formula, space group, functional, remark, ΔE_mix vs. I4/mmm VPt₃ and I4/mmm VFe₃ [meV per atom]
V2Fe3Pt3, C222, DFT (PBEsol), doubtful: the cell and its end members may not have kept one structure, -101.4